DFT results

* intermetallic ScMg4Zn7 [P3m1]: r²SCAN C_abs/V of a small sphere in water (400–700 nm) 9.2 μm²/μm³, C_abs/V of a small sphere in water (700–1350 nm) 2.8 μm²/μm³
* BaMgAu2Al [I-4m2]: r²SCAN C_abs/V of a small sphere in water (400–700 nm) 23 μm²/μm³, C_abs/V of a small sphere in water (700–1350 nm) 4.7 μm²/μm³
* Mn4ZnSiC2 [P-6m2]: r²SCAN C_abs/V of a small sphere in water (400–700 nm) 13 μm²/μm³, C_abs/V of a small sphere in water (700–1350 nm) 4.9 μm²/μm³
* BaPt [P63/mmc]: r²SCAN C_abs/V of a small sphere in water (400–700 nm) 15 μm²/μm³, C_abs/V of a small sphere in water (700–1350 nm) 8.0 μm²/μm³
* manganese nitride (Mn2N) [P4_2/mnm]: r²SCAN C_abs/V of a small sphere in water (400–700 nm) 16 μm²/μm³, C_abs/V of a small sphere in water (700–1350 nm) 4.5 μm²/μm³
* intermetallic ScRhIn [Cmcm]: r²SCAN C_abs/V of a small sphere in water (400–700 nm) 16 μm²/μm³, C_abs/V of a small sphere in water (700–1350 nm) 5.5 μm²/μm³
* YCo [R-3m]: r2SCAN+rVV10 C_abs/V of a small sphere in water (400–700 nm) 18 μm²/μm³, C_abs/V of a small sphere in water (700–1350 nm) 6.3 μm²/μm³
* intermetallic NiCu3 [Pmmm]: r²SCAN C_abs/V of a small sphere in water (400–700 nm) 19 μm²/μm³, C_abs/V of a small sphere in water (700–1350 nm) 4.3 μm²/μm³
* calcium magnesium palladium arsenide (Ca2MgPd4As3) [P-4m2]: r²SCAN C_abs/V of a small sphere in water (400–700 nm) 24 μm²/μm³, C_abs/V of a small sphere in water (700–1350 nm) 9.0 μm²/μm³
* intermetallic SrNi2Sn [Pmma]: r²SCAN C_abs/V of a small sphere in water (400–700 nm) 27 μm²/μm³, C_abs/V of a small sphere in water (700–1350 nm) 6.7 μm²/μm³
* silver telluride (AgTe3) [Im-3m]: r2SCAN+rVV10 C_abs/V of a small sphere in water (400–700 nm) 37 μm²/μm³, C_abs/V of a small sphere in water (700–1350 nm) 1.3 μm²/μm³
* V2MoRh9 [R3m]: r²SCAN C_abs/V of a small sphere in water (400–700 nm) 5.2 μm²/μm³, C_abs/V of a small sphere in water (700–1350 nm) 1.9 μm²/μm³
* tin phosphide (SnP4) [P2_1/c]: r²SCAN C_abs/V of a small sphere in water (400–700 nm) 10 μm²/μm³, C_abs/V of a small sphere in water (700–1350 nm) 3.7 μm²/μm³
* intermetallic RhPt2Cu [P4/mmm]: r²SCAN C_abs/V of a small sphere in water (400–700 nm) 12 μm²/μm³, C_abs/V of a small sphere in water (700–1350 nm) 2.0 μm²/μm³
* Ba2YMg2Bi4 [C2/m]: r2SCAN+rVV10 C_abs/V of a small sphere in water (400–700 nm) 9.4 μm²/μm³, C_abs/V of a small sphere in water (700–1350 nm) 4.7 μm²/μm³
* manganese cobalt gallium carbide (Mn2Co4Ga2C) [I4/mmm]: r²SCAN C_abs/V of a small sphere in water (400–700 nm) 12 μm²/μm³, C_abs/V of a small sphere in water (700–1350 nm) 5.3 μm²/μm³
* Zr5Al [P4/mmm]: r²SCAN C_abs/V of a small sphere in water (400–700 nm) 15 μm²/μm³, C_abs/V of a small sphere in water (700–1350 nm) 4.7 μm²/μm³
* ScV6Sn6 [P6/mmm]: r²SCAN C_abs/V of a small sphere in water (400–700 nm) 15 μm²/μm³, C_abs/V of a small sphere in water (700–1350 nm) 5.5 μm²/μm³
* intermetallic CaPd2In7 [I4/mmm]: r²SCAN C_abs/V of a small sphere in water (400–700 nm) 14 μm²/μm³, C_abs/V of a small sphere in water (700–1350 nm) 3.2 μm²/μm³
* CuRhIrS4 [Imma]: r²SCAN C_abs/V of a small sphere in water (400–700 nm) 10 μm²/μm³, C_abs/V of a small sphere in water (700–1350 nm) 5.3 μm²/μm³
* yttrium rhodium selenide (Y5RhSe4) [I4/mmm]: r²SCAN C_abs/V of a small sphere in water (400–700 nm) 20 μm²/μm³, C_abs/V of a small sphere in water (700–1350 nm) 15 μm²/μm³
* intermetallic BaAg2InSn [Imm2]: r²SCAN C_abs/V of a small sphere in water (400–700 nm) 17 μm²/μm³, C_abs/V of a small sphere in water (700–1350 nm) 6.3 μm²/μm³
* Th2CP [R-3m]: r²SCAN C_abs/V of a small sphere in water (400–700 nm) 12 μm²/μm³, C_abs/V of a small sphere in water (700–1350 nm) 12 μm²/μm³
* intermetallic La4Cu2In5 [P2/m]: r²SCAN C_abs/V of a small sphere in water (400–700 nm) 20 μm²/μm³, C_abs/V of a small sphere in water (700–1350 nm) 5.5 μm²/μm³
* actinium thorium telluride (AcThTe6) [Amm2]: r2SCAN+rVV10 C_abs/V of a small sphere in water (400–700 nm) 23 μm²/μm³, C_abs/V of a small sphere in water (700–1350 nm) 3.8 μm²/μm³
* Y8AsTe4S3 [R-3m]: r2SCAN+rVV10 C_abs/V of a small sphere in water (400–700 nm) 24 μm²/μm³, C_abs/V of a small sphere in water (700–1350 nm) 11 μm²/μm³
* intermetallic MgHfAu4 [C2/m]: r²SCAN C_abs/V of a small sphere in water (400–700 nm) 16 μm²/μm³, C_abs/V of a small sphere in water (700–1350 nm) 6.9 μm²/μm³
* intermetallic LaPd8Ga4 [I4/mmm]: r²SCAN C_abs/V of a small sphere in water (400–700 nm) 18 μm²/μm³, C_abs/V of a small sphere in water (700–1350 nm) 5.6 μm²/μm³
* HfCrZn4 [F-43m]: r²SCAN C_abs/V of a small sphere in water (400–700 nm) 11 μm²/μm³, C_abs/V of a small sphere in water (700–1350 nm) 3.6 μm²/μm³
* HfZr2InN [P4/mmm]: r²SCAN C_abs/V of a small sphere in water (400–700 nm) 10 μm²/μm³, C_abs/V of a small sphere in water (700–1350 nm) 6.0 μm²/μm³
* intermetallic CaPdAl5 [P4/mmm]: r²SCAN C_abs/V of a small sphere in water (400–700 nm) 13 μm²/μm³, C_abs/V of a small sphere in water (700–1350 nm) 4.9 μm²/μm³
* intermetallic MgInAl2 [P4mm]: r²SCAN C_abs/V of a small sphere in water (400–700 nm) 2.9 μm²/μm³, C_abs/V of a small sphere in water (700–1350 nm) 1.2 μm²/μm³